Simulation summary

* Zr5Al2C3 in C2/m, neutral C vacancy (site 1 of 2), 30-atom cell, from the pure elements: r2SCAN+D3(BJ)-ATM (remark: doubtful: it includes the strain energy of another functional's geometry) ΔE<sub>f</sub> 2.97 eV
* NiFeBeSi, (110)-cut slab, about 8 Å thick, with Ga for the outermost Be: PBEsol workfunction 4.73 eV
* Ru<sub>2</sub>ThGe<sub>2</sub>(100) slab in I4/mmm, no. 139, 6.4 Å film: r2SCAN surface energy 2.04 J m⁻²
* AlYO<sub>3</sub> in Imma, no. 74, yttrium-site lanthanum, 1 in 8: PET-MAD-S 1.6+D3(BJ) (machine-learned potential) substitution energy 0.27 eV
* ordered WS<sub>0.5</sub>Se<sub>1.5</sub> in P2/m, no. 10, ultrathin sheet, 1 layer: PBE (remark: doubtful) valence band maximum below the vacuum level 4.97 eV
* Pb<sub>4</sub>Te<sub>2</sub>SSe in Pmmm, no. 47: PBEsol (remark: doubtful: the cell and its end members may not have kept one structure) ΔE<sub>mix</sub> vs. Pmmm Pb<sub>4</sub>S<sub>3</sub>Se and Pmmm Pb<sub>4</sub>Te<sub>3</sub>Se 48.89 meV/atom
* fluorite-type Al2Cu in Fm-3m, (110) surface, 10.1 Å film: PBEsol surface energy 1.42 J m⁻²
* PdTa2S3Se3 in Cm: PBE+D3(BJ) enthalpy of formation -0.83 eV/atom